When monoclinic Fe₃Pt₆MnNi₂ (C2/m, No. 12) is calculated with r2SCAN (remark: not the ground state), the energy of mixing from FePt2Ni and FePt2Mn in the Cmmm structure is -20.14 meV/atom, the Poisson's ratio (Hill average) is 0.313, the longitudinal speed of sound in a polycrystal is 4.706 km/s, the transverse speed of sound in a polycrystal is 2.454 km/s and the elastic Debye temperature is 340.6 K.